[AM05] Co2Pt8ZnCd in #139 (remark: doubtful: it includes the strain energy of another functional's geometry): energy relative to the composition-weighted average of CoPt4Zn and CoPt4Cd in their P4/mmm forms = 14.08 meV/atom